r²SCAN+rVV10 predicts that Ag2TcCl6 (space group R-3, No. 148) has an energy above the hull (EAH) of 0.0 meV atom⁻¹, an atomisation energy per atom of 3.22 eV per atom and a crystal density of 4.33 g/cc.
r²SCAN predicts that the LaPd6Bi(112) surface (space group P4/mmm, No. 123) (LaPd6Bi-terminated, with LaPd6Bi beneath) has a surface formation energy of 1.02 J/m2.
r²SCAN with HSE06 band edges gives Fe on Dy's site in Dy2O3 (space group P-3m1) (in the growth that favours it most) a formation energy ΔEf with the Fermi level at the center of the bandgap of 1.47 eV.
HSE predicts that the lanthanum–aluminum complex (La_{Hf}–Al_{Zr}) in ordered Hf0.5Zr0.5O2 (space group Pc, No. 7) (ordered alloy phase) (remark: the host may rearrange around Al_Zr–La_Hf(+1); the host may rearrange around La_Hf(+1)) has a pairing energy (positive if bound) for Al_{Zr}^0 + La_{Hf}^+1 -> (Al_{Zr}–La_{Hf})^+1 of 1.42 eV.
r²SCAN+rVV10 with HSE06 band edges gives B on Si's site in SiSe2 (space group I-42d) (in the growth that favours it most) (remark: further charges may be stable) a defect formation energy at the valence band maximum (q = 0) of 0.88 eV and a defect formation energy at the valence band maximum (q = -1) of 1.74 eV.
r²SCAN with HSE06 band edges gives Se on As's site in Sr2Zn2As3 (space group C2/m) (site 4i at 0.35 0 0.71, in the growth that favours it most) a defect formation energy at the valence band maximum (q = +1) of 1.01 eV and a defect formation energy at the valence band maximum (q = 0) of 1.66 eV.
r²SCAN with HSE06 band edges predicts that Co on Zr's site in Ca2ZrO4 (space group Pbam) (remark: further charges may be stable) has an E(+1/0) - E_VBM of 1.21 eV, an E_CBM - E(+1/0) of 4.26 eV, an E(0/-1) - E_VBM of 1.86 eV, an E_CBM - E(0/-1) of 3.60 eV, an E(-1/-2) - E_VBM of 3.12 eV and an E_CBM - E(-1/-2) of 2.35 eV.
r²SCAN+rVV10 predicts that MnMoSe4 (space group Cm) has a layer thickness z_max − z_min from atomic coordinates of 3.35 Å, a basal spacing of the crystal of 6.15 Å and a distance of closest approach between atoms of different layers of 3.57 Å.